[r2SCAN+rVV10//rev-vdW-DF2] atomic O adsorbed on Al-terminated RuAl(100) precovered with 11.2 CO per nm², 1.07 nm² cell (remark: the same calculation in rev-vdW-DF2 missed its lab check on clean surfaces; the layer rearranges into a higher form than its reference, and a lower one may exist): formation energy with H2O(g) and H2(g) as reference states = -0.11 eV, change in E_ads with respect to the pristine surface (positive = less strongly bound) = 0.84 eV
[HSE] O interstitial near the amorphous HfO2/amorphous InGa3Zn2O8 interface, 1.0 Å into the amorphous InGa3Zn2O8 from interface 2, bonded to 1 Hf + 1 In + 2 O at charge +2, bonded to 2 Hf + 1 In at charge -2, Fermi level at the VBM of amorphous InGa3Zn2O8, against O2 molecules (remark: one site in one model; the defect moves or rebonds away from this site; not checked against measurements): ΔEf, charge state -1 = 3.39 eV
[rev-vdW-DF2] SiClOCH3 adsorbed on the Si-terminated HfSi(210) surface (b < c < a) (remark: this method missed its lab check): E_f vs. CH4(g), H2O(g), SiH4(g), HCl(g) and H2(g) = -1.75 eV
[HISS] an interstitial O2 molecule in amorphous In-Zn oxide (In:Zn = 2:1), at a site beside a void where it rests at charge 0 as a triplet O2 molecule, with O bonded to Zn at 2.45 Å, and O bonded to In at 2.59 Å, Fermi level at the conduction band minimum, against O2 gas (remark: a learned potential made the glass; not checked against measurements, and a related check on crystals missed; without dispersion; one site in one model): ΔEf (charge -2) = 0.07 eV
[optB88-vdW//rev-vdW-DF2] atomic C adsorbed on Mo(110) precovered with 6.2 Br per nm², 1.12 nm² cell (remark: the same calculation in rev-vdW-DF2 missed its lab check on clean surfaces): formation energy with CH4(g) and H2(g) as reference states = 1.04 eV, change in E_ads with respect to the pristine surface (positive = less strongly bound) = 0.12 eV
[HSE] interstitial O near the interface of amorphous HfO2 on amorphous Al2O3, 1.8 Å into the amorphous HfO2 from interface 1, bonded to 2 Al + 1 O at charge +2, bonded to 4 Al at charge -2, Fermi level at the VBM of amorphous HfO2, against O2 molecules (remark: one site in one model; the defect moves or rebonds away from this site; not checked against measurements): ΔEf, charge state 0 = 0.90 eV
[r²SCAN] O interstitial near the amorphous Al2O3/amorphous InGaZnO4 interface, 0.5 Å into the amorphous InGaZnO4 from interface 2, bonded to 1 O + 1 Zn at charge +2, bonded to 1 Al + 2 In + 1 Zn at charge -2, Fermi level at the VBM of amorphous InGaZnO4, against O2 molecules (remark: one site in one model; includes a wider rearrangement of the stack; not converged with the cell's size; its depth differs with its charge; not checked against measurements): ΔEf, charge state -2 = 2.05 eV
[r2SCAN+rVV10//rev-vdW-DF2] HCOO adsorbed on Rh(211) precovered with 2.8 CH2CHCH2 per nm², 1.07 nm² cell (remark: the same calculation in rev-vdW-DF2 missed its lab check on clean surfaces; the slab's lower magnetic state isn't used): formation energy relative to H2O(g), CH4(g) and H2(g) = 1.07 eV, change in E_ads with respect to the pristine surface (positive = less strongly bound) = 0.30 eV
[rev-vdW-DF2] hfac adsorbed on Al/Cu-terminated η2-CuAl(001) (axes b < c < a), hfac: hexafluoroacetylacetonate (remark: this method missed its lab check; some starts fell apart, so it may be short-lived): E_f (vs. H2O(g), CH4(g), HF(g), H2(g)) = 6.69 eV
[r²SCAN] fluorine substituting for oxygen in amorphous gallium zinc oxide with Ga:Zn = 1:1, at an O site with original Ga–O bond lengths of 1.85, 1.86 and 1.87 Å, EF at the CBM, referenced to ½F2 and ½O2 (remark: a learned potential made the glass; not checked against measurements; one site in one model; the ion has left its site, so it's more like an interstitial near a neutral vacancy; includes a lasting rearrangement of the glass): ΔEf (charge -1) = 0.75 eV
[optB88-vdW//rev-vdW-DF2] CH2CC(O)O adsorbate on Ir(100) (remark: the same calculation in rev-vdW-DF2 missed its lab check): formation energy relative to CH4(g), H2O(g) and H2(g) = 3.08 eV
[RPBE//rev-vdW-DF2] TiBr adsorbed on the Al(CH3)-precovered Al-terminated Al3Ti(110) surface (5.7 Al(CH3)/nm²), supercell area of 1.4 nm² (remark: the same calculation in rev-vdW-DF2 missed its lab check on clean surfaces; the layer rearranges into a lower form than its reference; the search may have missed a lower arrangement of the layer): formation energy w.r.t. Ti(s) + HBr(g) + H2(g) = -1.71 eV